HSE06 predicts that a pair made of substitutional aluminum and interstitial oxygen in Si (charge 0, spin 1/2, about Cs symmetry, nucleus: Si with 4 Si at 2.35 to 2.36 Å, 5.74 Å from the atom with the most spin) (remark: this charge is never the stable one; probably depends on the cell's size; sensitive to the k-mesh; the isotropic part lacks core polarization) has a ²⁹Si isotropic hyperfine coupling constant of -9.39 MHz and an axial spin-dipolar term b of the ²⁹Si A-tensor (A∥ = a_iso + 2b) of -2.48 MHz.

PBEsol on HSE06 geometries gives a substitutional cobalt impurity at the silicon site in 4H-SiC (4H polytype, charge -1, spin 2, on the hexagonal site of Si, about Cs symmetry, nucleus: Si with 4 C at 1.85 to 1.90 Å, 3.07 Å from the atom with the most spin, mean of 3 alike) (remark: the ground state is unsure; not a gapped ground state in this method; the isotropic part lacks core polarization) a ²⁹Si isotropic hyperfine coupling constant of -5.08 MHz and an axial spin-dipolar term b of the ²⁹Si A-tensor (A∥ = a_iso + 2b) of -0.69 MHz.

PBEsol on HSE06 geometries predicts that a pair made of a substitutional nitrogen impurity at the oxygen site and a substitutional nitrogen impurity at the oxygen site in alpha-quartz SiO2 (P3_221, #154) (charge +1, spin 1/2, about C1 symmetry, nucleus: Si with 3 O at 1.59 to 1.62 Å and 1 N at 1.85 Å, 2.79 Å from the atom with the most spin) (remark: the isotropic part lacks core polarization) has a ²⁹Si isotropic hyperfine coupling constant of 14.2 MHz and an axial spin-dipolar term b of the ²⁹Si A-tensor (A∥ = a_iso + 2b) of 0.46 MHz.

DD-PBE0 on HSE06 geometries predicts that a pair made of a substitutional phosphorus impurity at the silicon site and a vacancy on the nitrogen sublattice in β-Si3N4 (charge -3, spin 1/2, on the N site with 3 Si at a mean 1.74 Å, about Cs symmetry, nucleus: Si with 3 N at 1.75 to 1.77 Å and 1 P at 2.16 Å, 2.16 Å from the atom with the most spin, mean of 2 alike) (remark: its atoms moved far from the named sites; the isotropic part lacks core polarization) has a ²⁹Si isotropic hyperfine coupling constant of 5.08 MHz and an axial spin-dipolar term b of the ²⁹Si A-tensor (A∥ = a_iso + 2b) of -3.92 MHz.

PBEsol on HSE06 geometries predicts that Zn on Si's site in Si2N2O (Cmc21) (charge 0, spin 1, about C1 symmetry, nucleus: Si with 1 O at 1.62 Å and 3 N at 1.71 to 1.74 Å, 1.74 Å from the atom with the most spin, mean of 2 alike) (remark: the isotropic part lacks core polarization) has a ²⁹Si isotropic hyperfine coupling constant of 8.85 MHz and an axial spin-dipolar term b of the ²⁹Si A-tensor (A∥ = a_iso + 2b) of 0.19 MHz.

r2SCAN on HSE06 geometries gives interstitial carbon in zinc-blende Si0.5Ge0.5 (F-43m, #216) (an ordered alloy, charge -1, spin 1/2, about Cs symmetry, nucleus: Si with 1 C at 1.78 Å and 3 Ge at 2.37 to 2.49 Å, 3.07 Å from the atom with the most spin) (remark: the isotropic part lacks core polarization) a ²⁹Si isotropic hyperfine coupling constant of -72.9 MHz and an axial spin-dipolar term b of the ²⁹Si A-tensor (A∥ = a_iso + 2b) of -1.23 MHz.